Compound; Space group; Case; Theory; Remark; Result
Y; P63/mmc; cleavage on the (01-12) plane, cut between atomic planes 1.42 Å apart; r2SCAN; a lower, probably false magnetic state was set aside; "traction (at a rigid opening of 1.05 Å) 8.89 GPa; traction (at a rigid opening of 1.4 Å) 8.40 GPa; traction (at a rigid opening of 1.9 Å) 6.84 GPa; traction (at a rigid opening of 2.6 Å) 4.45 GPa; traction (at a rigid opening of 3.6 Å) 1.97 GPa"
amorphous In-Ga oxide (In:Ga = 1:1); -; "O atom (neighbours Ga at 1.87 Å (which has 4 O), Ga at 1.99 Å (5 O), In at 2.06 Å (4 O); 3.91 Å from the defect) at an O vacancy (charge 0; the missing O was bonded to 3 Ga; nearest metals Ga at 1.4 Å, Ga at 1.9 Å, Ga at 2.3 Å, In at 3.4 Å and Ga at 3.7 Å)"; LAK ΔSCF on r²SCAN geometries; "not checked against measurements; a learned potential made the glass"; core-level O 1s binding-energy shift (relative to its element's mean in the defect-free film) -0.28 eV
HfO₂ (polar orthorhombic Pca2₁) doped with In on 6.25% of the cation sublattice and charge-balanced by vacancies on 1.56% of O sites; -; ε = +2% (biaxial), (001) film, Hf₃₀In₂O₆₃ SQS supercell, uniform P reversal, spacer and polar layers trading places; PBEsol; "the same calculation in r2SCAN+rVV10 missed its lab check; real films switch at far lower fields"; "intrinsic coercive field from the path's steepest slope (forward) 31.4 MV/cm; intrinsic coercive field from the path's steepest slope (backward) 37.6 MV/cm"
SiH₂I₂_ads → SiHI₂_ads + H_ads on silicon-terminated Mo₅Si₃(110); -; -; harmonic transition-state theory on optB88-vdW//rev-vdW-DF2; "the same calculation in rev-vdW-DF2 missed its lab check on barriers; it probably has a faster way to split; further bonds break past the saddle"; "log10 of the forward rate constant in s⁻¹ (200 °C) 4.8; log10 of the forward rate constant in s⁻¹ (300 °C) 6.2; log10 of the forward rate constant in s⁻¹ (400 °C) 7.3; log10 of the backward rate constant in s⁻¹ (300 °C, per site at unit coverages) 2.1; log10 of the reaction probability per collision from the gas (300 °C) 0.0"
gas-phase dissociative electron attachment e⁻ + BMe2(CH2SiMe3) → BMe2⁻ + CH2SiMe3; -; -; CCSD(T)//ωB97X-D3(BJ); not checked against measurements; thermochemical threshold energy at 0 K 4.34 eV
Au; Fm3̄m, no. 225; isolated [110] nanowire with a diameter of 2.3 nm, made, 69 atoms per unit cell, T = 300 K, transport along the wire axis; r2SCAN; not checked against measurements; "ballistic conductance (Fermi level shifted by -0.2 eV) 44.2 G₀; ballistic conductance (Fermi level shifted by -0.1 eV) 46.6 G₀; ballistic conductance (Fermi level shifted by +0.1 eV) 48.7 G₀; ballistic conductance (Fermi level shifted by +0.2 eV) 47.7 G₀"
bare MgO(100); -; "C atom (bonded to 3 H and N; one of 8 alike) of intact adsorbed Zr(NMe2)4, coverage 0.71 per nm²"; PBEsol ΔSCF on r²SCAN+rVV10 geometries; its lab check passed, but had no case like this; core-level C 1s binding energy (from the vacuum level of the adsorbate-free surface, calibrated to one measured line) 290.01 eV
Ta(HN(CH₃)₂)(NH)(ad) → Ta(NH)(ad) + HN(CH₃)₂(ad) (ε-TaN(101̄1) slab, N termination); -; -; harmonic transition-state theory on rev-vdW-DF2; this method missed its lab check on barriers; "log10 of the forward rate constant in s⁻¹ (200 °C) 5.0; log10 of the forward rate constant in s⁻¹ (300 °C) 6.4; log10 of the forward rate constant in s⁻¹ (400 °C) 7.4; log10 of the backward rate constant in s⁻¹ (300 °C, per site at unit coverages) 4.6"